ZrTeS (space group P21/m) (orbitals: S Te Zr) was studied in r²SCAN+rVV10, where its computed excess of a free layer's least direct gap over its band gap equals 0.35 eV, its depth of a free layer's highest filled level below the vacuum's equals 5.18 eV, its step in the vacuum level across a free layer equals 0.00 eV, its computed excess of a free layer's band gap over the crystal's equals 0.12 eV and its net moment of a free layer equals 0 μB per nm².
orthorhombic palladium disulfide was studied in r²SCAN+rVV10, where its computed excess of a free layer's least direct gap over its band gap equals 0.44 eV, its depth of a free layer's highest filled level below the vacuum's equals 5.75 eV, its step in the vacuum level across a free layer equals 0.00 eV, its computed excess of a free layer's band gap over the crystal's equals 1.35 eV and its net moment of a free layer equals 0 μB per nm².